Crystal; Space group; Method; States at the Fermi level [per eV per atom]
La3Al2Ge4; C2/m; r2SCAN; 0.40